First-principles data

Ba2 Ca4 Hf1 O8 (I4/mmm)
functional: AM05
remark: doubtful: the cell and its end members may not have kept one structure
energy of mixing from Ba6HfO8 and Ca6HfO8 in the Fm-3m structure: 130.1 meV/atom